Simulation summary

According to r2SCAN+SOC, a W-for-Sc substitution (15-fold site) in Sc5 Si3 in P6_3/mcm, No. 193 (1 in 30) has a near-Fermi-level density of states (DOS, window half-width ≈ 0.4 eV) of 0.598 states/eV per atom.
At the PBEsol level, a neutral Zr vacancy defect (13-fold site) in Ag1 Pd1 Zr4 in P4/mmm, No. 123 (24-atom cell) shows a near-Fermi-level density of states (DOS, window half-width ≈ 0.4 eV) of 0.822 states/eV per atom.
According to r2SCAN, Ca2FeIrO6 in C2/m (remark: not the ground state; doubtful) has a near-Fermi-level density of states (DOS, window half-width ≈ 0.4 eV) of 0.271 states/eV per atom and a degree of spin polarisation around EF of -61.65 %.
According to rVV10, Re substituting for Mo in TiMo2TaS8 in P-6m2 (1 in 6) has a near-Fermi-level density of states (DOS, window half-width ≈ 0.4 eV) of 0.407 states/eV per atom, a degree of spin polarisation around EF of -3.80 % and a largest atomic spin magnetic moment of 0.087 μB.
At the HSE06 level, a Ga-for-Sn substitution in Rh1 Sn2 in I4/mcm, No. 140 (1 in 16) shows a near-Fermi-level density of states (DOS, window half-width ≈ 0.4 eV) of 0.286 states/eV per atom.
At the LDA (VWN) level, a neutral Ni vacancy defect in Ag2 Cu5 Ni1 in Pmmm, No. 47 (32-atom cell) shows a near-Fermi-level density of states (DOS, window half-width ≈ 0.4 eV) of 0.415 states/eV per atom.
According to HSE06, Bi1 Hf1 O6 Sr2 in P2_1/c, No. 14 (remark: doubtful: a missing or small moment may come from starting with too little spin, or none) has a near-Fermi-level density of states (DOS, window half-width ≈ 0.4 eV) of 0.202 states/eV per atom.
According to r2SCAN, BaPtIrGe2 in I-4m2 has a near-Fermi-level density of states (DOS, window half-width ≈ 0.4 eV) of 0.409 states/eV per atom.